Simulation summary

## bare TiN(100), C atom (in CH3AlCl; bonded to 3 H and Al) of the adsorbed product of the step AlMe2Cl → AlMeCl* + Me*, coverage 0.86 per nm²
PBEsol ΔSCF on r²SCAN+rVV10 geometries results
remark: its lab check passed, but had no case like this; the program warned about the relaxation's electronic state; the product may have lower forms
C 1s binding energy (referenced to the Fermi level, calibrated to one measured line): 284.22 eV

## free-standing (-111) slab of monoclinic (P21/c) ZrO2 with 6 cation layers, bare, defects per 44 Å²: 1 Zn on Zr and 1 V_O, dopant position: cation layer 2 (surface = 1)
one-shot HSE06 on r²SCAN+rVV10 orbitals and geometries results
remark: the same calculation in r2SCAN+rVV10 missed its lab check
segregation energy relative to the film centre, negative if favourable: -0.459 eV per Zn